According to r2SCAN, CaCo2Ge2 (I4/mmm, No. 139) has an E_f of -0.4 eV atom⁻¹.